DFT results

| compound | space group | theory | volume [Å^3/atom] |
|---|---|---|---|
| ordered HfS0.5Se1.5 | P3m1, no. 156 | r²SCAN+D3(BJ) | 24.3 |